Compound	Space group	System	Theory	Remark	Result
Mg3Sc2Ru	P4/mmm, no. 123	Li-for-Mg substitution (next to 12 Mg), 1 in every 27 substituted	DFT-PBEsol	-	substitution energy -0.04 eV
Mo2Re2S5Se3	Pm, no. 6	-	HSE06+D3(BJ)	-	volume 17.3 Å³/atom
UCu2Ge2(100) surface	I4/mmm, no. 139	film thickness 7.9 Å	DFT-PBEsol	-	magnetic moment 0.57 μB/atom
YCuSe2	P3m1, no. 156	-	SCAN+rVV10	-	computed band gap 1.43 eV
wolframite-type ScNbO4	P2/c	(110) surface, 3.7 Å film	DFT (r2SCAN)	-	electron affinity 3.56 eV
Mn2CoGe	F-43m, no. 216	Pd-for-Co substitution, 1 in every 8 substituted	DFT-PBEsol	doubtful	density of states within about 0.4 eV of the Fermi level 0.792 states/eV per atom; spin polarisation near the Fermi level 62.63 %; net spin moment of the cell 25 μB; largest spin moment on one atom 2.712 μB
Nb2Co7	-	(001)-oriented film, ~12 Å thick, outermost Co replaced by Ru	DFT-PBEsol	-	mean distance to the nearest neighbour 2.410 Å; height between the outermost atoms 10.11 Å; distance from a replaced site to the nearest atom of the rest of the film 2.485 Å
Ta6C5N	Amm2, no. 38	-	PET-MAD-S 1.6 (machine-learned potential)	-	energy of mixing from TaN and TaC in the P-62m structure -16.90 meV/atom